Simulation summary

theta-Al2O3 (C2/m), Si on Al's site, on the Al site with 4 O neighbours at a mean 1.77 Å, net spin 0 μB at charge +1 and 1 μB at charge 0
functional: hybrid DFT (HSE06)
remark: one charge is never the lowest (negative U); such values missed their lab check
Franck–Condon energy E_FC in final charge state +1, from the ground-state geometry of initial charge state 0: 2.64 eV
mean number of phonons emitted (Huang–Rhys factor) on relaxing in charge state +1 from the charge 0 geometry: 42
effective phonon energy ħΩ in charge state +1, along the +1/0 configuration coordinate: 59 meV
effective phonon energy ħΩ in charge state 0, along the +1/0 configuration coordinate: 62 meV
emission FWHM at 0 K for hole capture in charge state 0: 0.97 eV

β-gallium(III) oxide (C2/m, #12), (V(Ga) + Zr(Ga)) complex, Ga sites: CN = 4 to O, d_avg = 1.84 Å, and CN = 4 to O, d_avg = 1.84 Å, M = 2 μB (q = 0), 1 μB (q = -1)
functional: hybrid DFT (HSE06)
remark: it has rearranged away from the named sites; one charge is never the lowest (negative U); such values missed their lab check
Franck–Condon energy E_FC in final charge state 0, from the ground-state geometry of initial charge state -1: 1.27 eV
mean number of phonons emitted (Huang–Rhys factor) on relaxing in charge state 0 from the charge -1 geometry: 33
effective phonon energy ħΩ in charge state 0, along the 0/-1 configuration coordinate: 33 meV
Franck–Condon energy E_FC in final charge state -1, from the ground-state geometry of initial charge state 0: 1.27 eV
mean number of phonons emitted (Huang–Rhys factor) on relaxing in charge state -1 from the charge 0 geometry: 31
effective phonon energy ħΩ in charge state -1, along the 0/-1 configuration coordinate: 36 meV

MgO (Fm-3m), C on O's site, net spin 0 μB at charge +4 and 1 μB at charge +3
functional: DD-r²SCAN
remark: it has rearranged away from the named sites; one charge is never the lowest (negative U); an unsure charge correction; such values missed their lab check
Franck–Condon energy E_FC in final charge state +4, from the ground-state geometry of initial charge state +3: 2.37 eV
mean number of phonons emitted (Huang–Rhys factor) on relaxing in charge state +4 from the charge +3 geometry: 31
effective phonon energy ħΩ in charge state +4, along the +4/+3 configuration coordinate: 75 meV
Franck–Condon energy E_FC in final charge state +3, from the ground-state geometry of initial charge state +4: 3.04 eV
mean number of phonons emitted (Huang–Rhys factor) on relaxing in charge state +3 from the charge +4 geometry: 56
effective phonon energy ħΩ in charge state +3, along the +4/+3 configuration coordinate: 51 meV

HfO2 (Pca21), La on Hf's site, net spin 3 μB at charge +2 and 2 μB at charge +1
functional: hybrid DFT (HSE06)
remark: the same atoms are lower as another defect; the spin is unsure; from an extrapolated curve; such values missed their lab check
Franck–Condon energy E_FC in final charge state +2, from the ground-state geometry of initial charge state +1: 1.05 eV
mean number of phonons emitted (Huang–Rhys factor) on relaxing in charge state +2 from the charge +1 geometry: 31

ZB gallium arsenide, Cl(As), total spin moment of 0 μB in the +2 charge state and 1 μB in the +1 charge state
functional: HISS
remark: one charge is never the lowest (negative U); such values missed their lab check
Franck–Condon energy E_FC in final charge state +2, from the ground-state geometry of initial charge state +1: 0.57 eV
mean number of phonons emitted (Huang–Rhys factor) on relaxing in charge state +2 from the charge +1 geometry: 37
effective phonon energy ħΩ in charge state +2, along the +2/+1 configuration coordinate: 15 meV
Franck–Condon energy E_FC in final charge state +1, from the ground-state geometry of initial charge state +2: 0.18 eV
mean number of phonons emitted (Huang–Rhys factor) on relaxing in charge state +1 from the charge +2 geometry: 12
effective phonon energy ħΩ in charge state +1, along the +2/+1 configuration coordinate: 14 meV

low quartz (silica), (P(Si) + B(Si)) complex, M_tot = 1 μ_B at q = +1, M_tot = 0 μ_B at q = 0, metastable state at q = 0
functional: DD-r²SCAN
remark: such values missed their lab check
Franck–Condon energy E_FC in final charge state +1, from the ground-state geometry of initial charge state 0: 1.66 eV
mean number of phonons emitted (Huang–Rhys factor) on relaxing in charge state +1 from the charge 0 geometry: 44
effective phonon energy ħΩ in charge state +1, along the +1/0 configuration coordinate: 32 meV
Franck–Condon energy E_FC in final charge state 0, from the ground-state geometry of initial charge state +1: 3.28 eV
mean number of phonons emitted (Huang–Rhys factor) on relaxing in charge state 0 from the charge +1 geometry: 38
effective phonon energy ħΩ in charge state 0, along the +1/0 configuration coordinate: 84 meV

rhombohedral LAO (R-3c, #167), Sn(Al), total spin moment of 1 μB in the 0 charge state and 0 μB in the -1 charge state
functional: DD-r²SCAN
remark: one charge is never the lowest (negative U); from an extrapolated curve; such values missed their lab check
Franck–Condon energy E_FC in final charge state -1, from the ground-state geometry of initial charge state 0: 1.41 eV
mean number of phonons emitted (Huang–Rhys factor) on relaxing in charge state -1 from the charge 0 geometry: 36

4H-silicon carbide, Ru(i), total spin moment of 0 μB in the +2 charge state and 1 μB in the +1 charge state
functional: hybrid DFT (HSE06)
remark: such values missed their lab check
Franck–Condon energy E_FC in final charge state +2, from the ground-state geometry of initial charge state +1: 0.42 eV
mean number of phonons emitted (Huang–Rhys factor) on relaxing in charge state +2 from the charge +1 geometry: 6.8
effective phonon energy ħΩ in charge state +2, along the +2/+1 configuration coordinate: 54 meV
Franck–Condon energy E_FC in final charge state +1, from the ground-state geometry of initial charge state +2: 0.28 eV
mean number of phonons emitted (Huang–Rhys factor) on relaxing in charge state +1 from the charge +2 geometry: 5.2
effective phonon energy ħΩ in charge state +1, along the +2/+1 configuration coordinate: 44 meV

cassiterite (tin dioxide), C(O), M_tot = 1 μ_B at q = +5, M_tot = 0 μ_B at q = +4, metastable state at q = +4
functional: hybrid DFT (HSE06)
remark: it has rearranged away from the named sites; one charge is never the lowest (negative U); the same atoms are lower as another defect; an unsure charge correction; from an extrapolated curve; such values missed their lab check
Franck–Condon energy E_FC in final charge state +4, from the ground-state geometry of initial charge state +5: 0.69 eV
mean number of phonons emitted (Huang–Rhys factor) on relaxing in charge state +4 from the charge +5 geometry: 28

hexagonal lanthana, Cu(La), total spin moment of 1 μB in the -1 charge state and 0 μB in the -2 charge state
functional: HISS
remark: it has rearranged away from the named sites; such values missed their lab check
Franck–Condon energy E_FC in final charge state -1, from the ground-state geometry of initial charge state -2: 1.75 eV
Franck–Condon energy E_FC in final charge state -2, from the ground-state geometry of initial charge state -1: 2.25 eV

diamond cubic silicon, (In(Si) + Ga(Si)) complex, total spin moment of 1 μB in the -1 charge state and 0 μB in the -2 charge state
functional: DD-r²SCAN
remark: the pair isn't bound at some charges; such values missed their lab check
Franck–Condon energy E_FC in final charge state -1, from the ground-state geometry of initial charge state -2: 0.17 eV
mean number of phonons emitted (Huang–Rhys factor) on relaxing in charge state -1 from the charge -2 geometry: 7.3
effective phonon energy ħΩ in charge state -1, along the -1/-2 configuration coordinate: 23 meV
Franck–Condon energy E_FC in final charge state -2, from the ground-state geometry of initial charge state -1: 0.17 eV
mean number of phonons emitted (Huang–Rhys factor) on relaxing in charge state -2 from the charge -1 geometry: 6.8
effective phonon energy ħΩ in charge state -2, along the -1/-2 configuration coordinate: 26 meV

anatase titanium dioxide (I4_1/amd, #141), N(O), total spin moment of 1 μB in the 0 charge state and 0 μB in the -1 charge state
functional: DFT (r2SCAN)
remark: one charge is never the lowest (negative U); such values missed their lab check
Franck–Condon energy E_FC in final charge state 0, from the ground-state geometry of initial charge state -1: 0.93 eV
mean number of phonons emitted (Huang–Rhys factor) on relaxing in charge state 0 from the charge -1 geometry: 17
effective phonon energy ħΩ in charge state 0, along the 0/-1 configuration coordinate: 47 meV
Franck–Condon energy E_FC in final charge state -1, from the ground-state geometry of initial charge state 0: 1.03 eV
mean number of phonons emitted (Huang–Rhys factor) on relaxing in charge state -1 from the charge 0 geometry: 17
effective phonon energy ħΩ in charge state -1, along the 0/-1 configuration coordinate: 53 meV